Computed values

At the DFT-PBEsol level, Pb₄GeCSn₂ (P-4m2) (2 + 2 superlattice) (remark: doubtful: differences from other cells or methods may come from unequal k-meshes, smearings or other settings) shows a density of states N(E) averaged over approximately E_F ± 0.4 eV of 0.429 states/eV per atom.
According to DFT-PBEsol, In2Al2P2BiSb (Pc) (2 + 2 superlattice) has a density of states N(E) averaged over approximately E_F ± 0.4 eV of 0.206 states/eV per atom.